Simulation summary

r²SCAN+rVV10 run on amorphous-phase Y2O3, reaction Y-O + HBr → Y-Br + H-O of one molecule with one Y-O bond, at one 2.21 Å bond picked as typical, with the attacked Y bonded to 6 O, and the leaving O to 4 Y at angles of 100°, 104° and 123° to the bond (remark: this method missed its lab check on reaction energies; a learned potential made the glass; other bonds change too; the search is unsure in glasses with a metal; the molecule falls apart with no barrier; the attacked bond doesn't fully break) finished: reaction energy relative to the gas-phase molecule and the pristine glass (negative = exothermic) = -0.28 eV
ωB97M-V//r²SCAN+rVV10 run on clean SrO-terminated (001) surface of tetragonal SrTiO3, etch step F2(g) → 2 F (each on 2 Sr) (F2 breaking its F-F bond), 1.21 nm² cell (remark: not checked against measurements) finished: energy of the product relative to the separated reactants = -4.04 eV
rev-vdW-DF2//r²SCAN+rVV10 run on otherwise hydrogen-terminated InN(0001) 2×2 surface with nitrogen adatoms, reaction C2H5* + H* → C2H6(g) (recombinative desorption) at an adatom and the nearest rest atom (N-C2H5 and In-H), 1.30 nm² cell (remark: not checked against measurements) finished: energy of reaction to the adsorbed products (desorption not included) = 1.32 eV
RPBE//rev-vdW-DF2 run on N2O* → NO* + N* step on the (0001) facet of Ru precovered with 2.9 TMM per nm², 1.02 nm² cell, tmm: trimethylenemethane (remark: not checked against measurements) finished: reaction energy E_rxn, non-interacting separate adsorbates = -2.06 eV
r²SCAN+rVV10//rev-vdW-DF2 run on dissociation of adsorbed CH3CH(CH3)NH2 into adsorbed CH3CH(CH3)NH and H on the Co/Si-terminated CoSi2(110) surface (remark: not checked against measurements) finished: reaction energy E_rxn, non-interacting separate adsorbates = -0.56 eV
RPBE//rev-vdW-DF2 run on the reaction AlCl3* + NiCl2* → AlCl4* + NiCl* on Al-terminated NiAl(100) (remark: this method puts whole depositions too far uphill) finished: reaction energy E_rxn, non-interacting separate adsorbates = 0.32 eV
optB88-vdW//rev-vdW-DF2 run on HCOOH* → HCOO* + H* on Rh(111) with 2.5 nm⁻² of preadsorbed N,N'-dimethylacetamidinate, 1.57 nm² cell, Me-amd: N,N'-dimethylacetamidinate (remark: not checked against measurements) finished: reaction energy E_rxn, non-interacting separate adsorbates = -0.54 eV
PBE0-D3(BJ) on r²SCAN+rVV10 geometries run on amorphous-phase CaMgSi2O6, reaction Si-O + NH3 → Si-NH2 + H-O of one molecule with one Si-O bond, at one 1.68 Å bond picked as typical, with the attacked Si bonded to 4 O, and the leaving O to 2 Si and 1 Mg at angles of 96° and 126° to the bond (remark: the same calculation in r2SCAN+rVV10 missed its lab check on reaction energies; a learned potential made the glass; other bonds change too; the search is unsure in glasses with a metal; includes a lasting rearrangement of the glass) finished: reaction energy relative to the gas-phase molecule and the pristine glass (negative = exothermic) = 1.20 eV
rev-vdW-DF2//r²SCAN+rVV10 run on pristine anatase TiO2(101), reaction SiCl3* → SiCl2* + Cl* (further dissociation; following Si2Cl6 → SiCl3* + SiCl3*; the grafted Si is bonded to one O of the surface; SiCl3 = trichlorosilyl), 1.16 nm² cell (remark: not checked against measurements; other bonds change too; the initial surface has a lower form) finished: net energy change on reaction, ΔE = -1.92 eV
optB88-vdW//rev-vdW-DF2 run on conversion of surface-bound Al(CH3)3 and MoF5 into surface-bound Al(CH3)3F and MoF4 on Mo(110) (remark: this method puts whole depositions too far uphill) finished: reaction energy E_rxn, non-interacting separate adsorbates = -0.54 eV
r²SCAN+rVV10 run on amorphous-phase Si2N2O, reaction Si-N + HCl → Si-Cl + H-N of one molecule with one Si-N bond, at one 1.76 Å bond picked as typical, with the attacked Si bonded to 1 O and 3 N, and the leaving N to 3 Si at angles of 134° and 139° to the bond (remark: this method missed its lab check on reaction energies; a learned potential made the glass) finished: reaction energy relative to the gas-phase molecule and the pristine glass (negative = exothermic) = 1.35 eV
r²SCAN+rVV10 run on amorphous SiO2 with 4.1 OH per nm², reaction O-H* + O-Ni(acac)* → (O)2Ni* + Hacac (later ligand exchange; following O-H* + Ni(acac)2 → O-Ni(acac)* + Hacac; the grafted Ni is bonded to one O, one OH and one Si of the surface), 1.45 nm² cell (remark: not checked against measurements; a second program differs on some of this step's energies; a structure isn't fully relaxed; one patch of a glass that a learned potential made) finished: energy of reaction to the adsorbed products (desorption not included) = 0.80 eV